First-principles data

formula  space group  system  method  remark  result
surface obtained by adsorbing 9.9 HCl per nm² on bare a-Al2O3  -  1.11 nm² cell  r2SCAN+rVV10  a rebuilt layer, which a real surface needn't reach; one patch of a glass that a learned potential made  mean Bader charge before modification of surface Al bonded to 1 Cl of the added atoms 2.58 e; mean QTAIM (Bader) atomic charge of surface Al in the modified surface, 1 added Cl attached 2.56 e; dbb(Al–O), mean over intact back bonds, before modification, surface Al bonded to 1 added Cl 1.745 Å; mean bond distance from surface Al carrying 1 added Cl to its back-bonded O neighbours, intact bonds, after modification 1.768 Å
beta-Si3N4 (0001) with 6.0 OH and 6.0 NH groups per nm²  -  tricarbonyl(cycloheptatriene)molybdenum adsorbed, 1.50 nm² cell  optB88-vdW//r2SCAN+rVV10  not checked against measurements; the slab has a lower form  molecular adsorption energy (negative if bound) -0.91 eV
gaseous GaCl(NH3)  -  name: amminechlorogallium  ωB97X-D3(BJ)  -  zero-point energy EZP 1.038 eV; min. harmonic vib. freq. 27 cm^-1; highest vibrational frequency in the harmonic approximation 3635 cm^-1
bare tungsten(110)  -  reaction SiH2I2 → SiH2I* + I* at a full inhibitor layer of butanethiol (bound by BuSH → C4H9* + S* + ½ H2; 2.7 per nm²), 1.48 nm² cell, gas at 10 Pa  transition-state theory on rev-vdW-DF2//r2SCAN+rVV10  not checked against measurements; from a constrained structure, not a true saddle; the inhibitors move aside, over an unknown barrier; the top may be a constrained point on the way into the layer; with estimated vibrations  Arrhenius activation energy referenced to the adsorbed state at 400 °C 1.04 eV; log10 of the rate constant from the adsorbed state in s⁻¹ at 400 °C 4.4; log10 of the reactive sticking coefficient at 400 °C -9.5
3C-SiC  -  Ag replacing Si  DFT (r2SCAN)  this charge state isn't settled  Bader charge of the Ag atom in charge state +1 0.50 e
amorphous HfO2 with a surface F density of 6.7 nm⁻²  -  reaction SiMe3(NMe2) → SiMe3* + NMe2* (SiMe3(NMe2) = (dimethylamino)trimethylsilane), 1.19 nm² cell, gas at 10 Pa  transition-state theory on HSE06-D3(BJ)//r2SCAN+rVV10  r2SCAN+rVV10 missed its lab check on sticking probabilities; a lower path may exist; one patch of a glass that a learned potential made; the slab has a lower form; with estimated vibrations  Arrhenius activation energy referenced to the adsorbed state at 250 °C 1.50 eV; log10 of the rate constant from the adsorbed state in s⁻¹ at 250 °C -2.0; base-10 logarithm of the reverse rate coefficient in s⁻¹ at 250 °C 1.9; log10 of the one-way (forward) rate per site in s⁻¹ at 250 °C, with no reverse reaction -2.5
La,Ti-codoped t-ZrO2 (P42/nmc) with 12.5% La and 6.25% Ti on the cation sublattice and 3.12% of O sites vacant for charge compensation  -  stress-free, one quasi-random Zr26La4Ti2O62 cell  r2SCAN+rVV10  not checked against measurements; the tetragonal cell is distorted, and is tetragonal only on average  Hill average of the bulk modulus, KH 193 GPa; GH 49 GPa
AlCl2F adsorbed on Al-terminated Al3Ta(110)  -  -  detailed balance with unit sticking on RPBE//rev-vdW-DF2  the same calculation in rev-vdW-DF2 missed its lab check on binding energies  log10 k_des (s⁻¹) at 200 °C 0.7; log10 k_des (s⁻¹) at 300 °C 3.5; log10 k_des (s⁻¹) at 400 °C 5.5
mono-Br-terminated Si(111), one Br per top-layer Si  -  etch step (*Si)3SiBr + HBr(g) → (*Si)2SiBr2 + *SiH (HBr breaking the Si-Si back bond), 1.15 nm² cell  r2SCAN+rVV10  not checked against measurements  reactant adsorption energy before reaction (negative means binding) -0.19 eV; ΔE from the separated reactants to the product 2.42 eV
carbon-bridged OSG (SiCOH) with bridging CH2:O = 1:3 (model Si32C16O48H32)  -  one HCl molecule, at one cell's lowest site, centred 2.61 Å from the nearest atom of the undisturbed glass, closest contact H to O 2.00 Å  r2SCAN+rVV10  not checked against measurements; the glass is a bond-switching model  energy of solution from the gas phase (negative if energetically favourable) -0.47 eV; ΔZPE of dissolution 0.05 eV
a-InGaZnO4 (6.9 OH/nm²)  -  surface Ga atom (bonded to 4 O; 2.5 Å below the surface's top heavy atom; one of 2 alike)  HSE06 ΔSCF on r2SCAN+rVV10 geometries  its lab check passed, but had no case like this; one small patch, and a learned potential made the glass; the surface is metastable, as it has a lower form; its calibration, in a metal, may not carry over  Ga 2p3/2 ionization potential (IP, relative to vacuum, aligned to one experimental line) 1122.38 eV
Sn segregated at the Σ5 (310)[001] symmetric tilt grain boundary in fcc Rh  -  one solute atom per 0.91 nm²  DFT (r2SCAN)  not checked against measurements  E(solute at its as-cleaved free-surface site) − E(solute on a substitutional site in bulk Rh) -1.40 eV
gas-phase DEA reaction OsO2F2 + e⁻ → OsOF2⁻ + O  -  -  r2SCAN-D4//ωB97X-D3(BJ)  not checked against measurements  Eth (thermochemical, 0 K) 2.91 eV
silanol-terminated alpha-quartz SiO2(0001) (9.7 OH nm⁻², all geminal)  -  ordered monolayer of the silanetriol C6H7F9O3Si (O-H* + R-Si(OH)3 → O-Si(OH)2R* + H2O, R = 1H,1H,2H,2H-perfluorohexyl), 2.44 molecules per nm², 1 per cell  optB88-vdW on rev-vdW-DF2 geometries  not checked against measurements; the silanes aren't cross-linked  SAM formation energy per molecule vs the unfunctionalized surface and gas-phase precursor (negative if exothermic) -1.24 eV
substitutional Zn on Ru sites at the Σ3 (112)[1-10] STGB in CsCl-structured RuAl  -  1.15 solute atoms per nm²  DFT (r2SCAN)  not checked against measurements  segregation energy relative to the equivalent site in bulk RuAl (negative if bound), most stable site -0.32 eV
freestanding (101)-oriented Hf0.5Zr0.5O2 thin film 4 cation layers thick, cut from the ferroelectric orthorhombic Pca2_1 phase  -  polar axis c, Hf and Zr in alternate planes, with 1 × (OH⁻ added on the positive face and H⁺ added on the negative face) per 37 Å² cell  HSE06 on r2SCAN+rVV10 geometries  not checked against measurements  E_surf (mean of both faces, relative to the crystal and free H2O at 0 K) 1.17 J/m²; excess energy over the bulk monoclinic (P21/c) polymorph and free H2O molecules at 0 K 735.3 meV per cation; parent-crystal ΔE vs. bulk monoclinic (P21/c) 66.5 meV per cation; E_ads per charge pair put on the faces of the bare film by taking up H2O (negative if favourable) -2.416 eV
amorphous MgSiO3  -  reaction Si-O + H2O → Si-OH + H-O of one molecule with one Si-O bond, at one 1.62 Å bond picked as typical, with the attacked Si bonded to 4 O, and the leaving O to 1 Si and 2 Mg at angles of 98° and 130° to the bond  PBE0-D3(BJ) on r2SCAN+rVV10 geometries  barely checked against measurements; a learned potential made the glass; other bonds change too; probably about 0.2 eV too low, to judge by coupled cluster on molecules; the search is unsure in glasses with a metal; the attacked bond doesn't fully break  transition-state energy relative to the gas-phase molecule and pristine glass 1.61 eV
wurtzite GaN  P63mc  Ge on Ga's site next to O on N's site, in its lowest form at each charge  hybrid DFT (HSE06)  the pair may not be bound; its two charges lie on unlike sites or axes; not checked against measurements  thermodynamic transition level ε(+2/0) relative to the valence band maximum at a hydrostatic volumetric strain of -1.5% 2.659 eV; thermodynamic transition level ε(+2/0) relative to the valence band maximum at a hydrostatic volumetric strain of +1.5% 2.598 eV; thermodynamic transition level ε(+2/0) relative to the valence band maximum under -2% biaxial strain in the (001) plane 2.641 eV; thermodynamic transition level ε(+2/0) relative to the valence band maximum under +2% biaxial strain in the (001) plane 2.444 eV; ε(+2/0) − E_VBM for the lowest-energy orientation under [100] uniaxial stress at -1% strain 2.567 eV; ε(+2/0) − E_VBM for the lowest-energy orientation under [100] uniaxial stress at +1% strain 2.570 eV
gaseous MoOFCl⁺  -  doublet, cation of: chlorofluorooxomolybdenum  ωB97X-D3(BJ)  -  harmonic vibrational frequency of mode 1 of 6 (ascending order) 127 cm^-1; harmonic vibrational frequency of mode 2 of 6 (ascending order) 191 cm^-1; harmonic vibrational frequency of mode 3 of 6 (ascending order) 267 cm^-1; harmonic vibrational frequency of mode 4 of 6 (ascending order) 513 cm^-1; harmonic vibrational frequency of mode 5 of 6 (ascending order) 787 cm^-1; harmonic vibrational frequency of mode 6 of 6 (ascending order) 1173 cm^-1
the gas-phase reaction Si(OMe)3(OtBu) → Si(OH)(OMe)3 + Me2C=CH2  -  -  PBE0-D3(BJ)  -  absolute wavenumber of the transition state's imaginary normal mode 1290 cm^-1; RTS(C-H) for bond breaking 1.235 Å; RTS(O-C) for bond breaking 2.242 Å; O···H separation in the TS structure for the nascent bond 1.452 Å
As dangling bond (backed by one As, one Ga and one In) with O in place of the As near the interface of Al2O3 on As-terminated In0.5Ga0.5As(001)  -  0.9 Å into the In0.5Ga0.5As from interface 1, the upper As-terminated (001) face of In0.5Ga0.5As against Al2O3  hybrid DFT (HSE06)  one site in one model  total spin moment in charge state -1 1 μB; shortest bond distance from the O atom, to a neighbouring Ga, charge state -1 1.818 Å; IAO partial charge on O (charge state -1) -0.83 e; maximum Hirshfeld spin moment on a single atom (As), charge state -1 0.68 μB
(110) face of bare molybdenum  -  ordered monolayer of the phosphonic acid C10H6F17O3P (R-PO(OH)2 → RPO3* + H2, R = 1H,1H,2H,2H-perfluorodecyl), 2.86 molecules per nm², 1 per cell  optB88-vdW on rev-vdW-DF2 geometries  not checked against measurements; noisy by about 0.05 eV  work function of the bare surface 4.84 eV
wurtzite AlN doped with 41.7% Sc on the cation sites  -  (0001) film at +2% biaxial strain, one quasi-random Al28Sc20N48 cell, single domain  r2SCAN+rVV10  not checked against measurements; functionals disagree widely  stress-form piezoelectric constant (e33) 3.93 C/m2
fluorinated β-Ga2O3 (010) surface with an F coverage of 11.6 nm⁻²  -  reaction Ga* + 3 F* + 2 CO(g) → Ga vacancy + GaF3(CO)2(g) at a top Ga atom (originally bonded to 3 F and 2 O), 1.37 nm² cell  RPBE//r2SCAN+rVV10  not checked against measurements; the surface is metastable, as it has a lower form  energy of the overall reaction per atom removed 1.72 eV
clean (110) surface of tungsten in comparison with amorphous SiO2 bearing 4.1 OH per square nanometer  -  initial uptake of bis(acetylacetonato)dicarbonylruthenium with no inhibitor, precursor at 10 Pa  transition-state theory on r2SCAN+rVV10 (no better than guessing on published processes)  this method missed its lab check on sticking probabilities; first steps on ideal surfaces, not a film's selectivity; one patch of a glass that a learned potential made; the slab has a lower form; this approach missed its lab check on selectivity; uptake on SiO2 is rough; uptake on W(110) may be too high  log10 of the W(110)/SiO2 uptake rate ratio at 250 °C 11.9; log10 of the W(110)/SiO2 uptake rate ratio at 350 °C 10.4
Ti(CH3CH(CH2)CH3)Cl3* → TiCl3* + CH3CH(CH2)CH3* on the Al-terminated γ-TiAl(110) surface  -  -  optB88-vdW//rev-vdW-DF2  this method puts whole depositions too far uphill  reaction energy for separately adsorbed reactants and products 0.33 eV
threefold-coordinated N with a dangling bond (bonded to two Ga and one Al) near SiO2/Al0.25Ga0.75N interfaces on polar Al0.25Ga0.75N faces  -  0.8 Å into the Al0.25Ga0.75N from interface 2, the N face, (000-1), of Al0.25Ga0.75N against SiO2, total charge 0, reaction: N• + H2 → N-H + H  HISS  one path at one site in one model; not checked against measurements  reverse energy barrier 0.77 eV
bare AlN(10-10)  -  N atom (bonded to 2 C, and to Al of the surface) of intact adsorbed pyridine, coverage 1.08 per nm²  r2SCAN+rVV10  -  length of the N–C bond 1.35 Å; N(adsorbate)-Al(surface) bond distance 2.02 Å; perpendicular height above the outermost heavy atom of the adsorbate-free substrate 2.0 Å
fluorosilicate glass (SiOF) with 7% F (modelled as Si36F8O68)  -  one H2O molecule, at one cell's bottleneck, in a ring of 8 Si and 8 O atoms, centred 1.72 Å from the nearest atom of the undisturbed glass, closest contact H to F 1.91 Å  transition-state theory on r2SCAN+rVV10  not checked against measurements; the glass is a bond-switching model; uncertain by an order of magnitude or more; a real film may be far more permeable  common logarithm of that cell's permeation coefficient in mol/(m s Pa) for a dilute gas at 200 °C -17.5; common logarithm of that cell's permeation coefficient in mol/(m s Pa) for a dilute gas at 400 °C -16.8; common logarithm of that cell's permeation coefficient in mol/(m s Pa) for a dilute gas at 900 °C -16.0
bare Ru(0001)  -  C atom (bonded to 2 H, C and S) of intact adsorbed EtSH, coverage 0.99 per nm²  RPBE ΔSCF on r2SCAN+rVV10 geometries  not checked against measurements; at best metastable, as a reacted form is lower  core-level C 1s binding-energy shift (relative to C bonded to 2 H, C and S in gaseous EtSH, after adding the adsorbate-free surface's work function) -1.61 eV
regular network Al-O bond near the interface of a-Al2O3 with an a-HfO2 overlayer  -  0.3 Å into the amorphous Al2O3 from interface 2, total charge 0, reaction: among the atoms of Al-O + H2, a step that breaks H-H and forms Hf-H, Hf-H and O-H  RPBE  one path at one site in one model; not checked against measurements  EIS relative to neutral site + H2(g) 1.03 eV; EFS relative to neutral site + H2(g) 2.15 eV
amorphous indium gallium zinc oxide with an atomic ratio of In:Ga:Zn = 2:1:3  -  In atom (with a share of the trapped electrons; neighbours O at 2.09, 2.14, 2.26 and 2.62 Å; nearest metal Ga at 2.63 Å; 2.09 Å from the defect) at an O vacancy holding one H (charge -1; as H on metal; the missing O was bonded to 2 In, 1 Ga and 1 Zn; nearest metals In at 2.1 Å, Zn at 2.1 Å, Ga at 2.1 Å, In at 2.2 Å and Zn at 3.3 Å)  HSE06 ΔSCF on r2SCAN geometries  not checked against measurements; a learned potential made the glass; metals trap two of the electrons, and in HSE06 such forms are almost never as stable as charge +1; includes a lasting rearrangement of the glass; without the cell's charged background, about 0.2 eV higher per unit of positive charge  In 3d binding energy relative to the average for indium in the defect-free film 0.09 eV